First-principles data

HgInAsSe in R3m, +1.12% shear strain between [1-100] and [11-20]
functional: r2SCAN meta-GGA
calculated band gap: 0.00 eV

C5H9NO3S in P1, at 1.5 GPa
functional: HSE06+D3(BJ)
calculated minimum direct band gap: 5.646 eV

YNiCuZn in R3m, -1% uniaxial strain along [11-20]
functional: DFT (PBEsol)
average DOS within approximately ±0.2 eV of the Fermi level: 0.560 states/eV per atom
mean magnitude of the group velocity on the Fermi surface: 5.182 10⁵ m/s
energy difference ΔE with respect to the unstrained lattice: 0.627 meV/atom
uniaxial stress (tension positive): -1.242 GPa

Mg2Cd2ZnTe5 in R3m
functional: DFT (PBEsol)
enthalpy of formation: -0.44 eV per atom

Sn2Ge2SeTe3 in Pm
functional: r2SCAN+rVV10
hole conductivity effective mass (directional harmonic mean): 0.328 m₀

CrAu2Ni in I-4m2
functional: DFT (PBEsol)
average DOS within approximately ±0.4 eV of the Fermi level: 0.896 states/eV per atom
largest local spin magnetic moment μ_spin: 3.145 μB

MgBeSi2As4 in I-4, -2% biaxial strain in the (001) plane
functional: DFT (PBEsol)
atomic volume: 20.7 Å³/atom

Sc4PdPt2Ga in R-3m, -0.75% uniaxial strain along [0001]
functional: HSE06 hybrid DFT
average DOS within approximately ±0.2 eV of the Fermi level: 0.464 states/eV per atom
energy difference ΔE with respect to the unstrained lattice: 0.470 meV/atom
uniaxial stress (tension positive): -1.175 GPa

La4NiPt3Sn2 in Cm, -1% biaxial strain in the (010) plane
functional: DFT (PBEsol)
average DOS within approximately ±0.2 eV of the Fermi level: 0.692 states/eV per atom
energy difference ΔE with respect to the unstrained lattice: 1.790 meV/atom
average in-plane stress (tensile positive): -1.133 GPa

Ag2In5 in C2/m
functional: DFT (PBEsol)
average DOS within approximately ±0.2 eV of the Fermi level: 0.412 states/eV per atom

Ta5MoSi2 in P-4m2
functional: mBEEF
average DOS within approximately ±0.2 eV of the Fermi level: 0.827 states/eV per atom

AuSnSb in F-43m
functional: r2SCAN meta-GGA
atomic volume: 26.1 Å³/atom

Y2SeO6 in I-42m, -3% biaxial strain in the (110) plane, other dimensions held
functional: DFT (PBEsol)
remark: doubtful
hole conductivity effective mass (directional harmonic mean): 1.753 m₀

InGa4AlN6 in Pmm2
functional: vdW-DF
hole conductivity effective mass (directional harmonic mean): 0.508 m₀

Sn2LaPt in Cmcm
functional: DFT (PBEsol)
remark: without LO-TO splitting
top zone-centre optical mode: 173 cm-1

thiourea (CH4N2S) in Pnma
functional: rVV10
calculated minimum direct band gap: 3.155 eV